DFT results

Q: What does PBE+rVV10L give for CoMnSSe (R3m)?
A: The calculated band gap Eg is 0.00 eV.